polar orthorhombic (Pca21) ZrO2 with Al on 6.25% of the cation sites and compensating vacancies on 1.56% of the O sites ((001) film at +1% biaxial strain, one quasi-random Zr30Al2O63 cell) was studied in GGA-PBEsol (remark: not checked against measurements), where its unit-cell parameter a equals 5.293 Å, its b equals 5.084 Å and its lattice parameter c equals 5.029 Å.
the reaction Ru(EtCp)(dmpd)* → Ru(dmpd)* + (EtCp)* on Ru(10-15) (dmpd: 2,4-dimethylpentadienyl) was studied in optB88-vdW//rev-vdW-DF2 (remark: this method puts whole depositions too far uphill), where its ΔE of reaction with adsorbates at infinite separation equals -1.67 eV.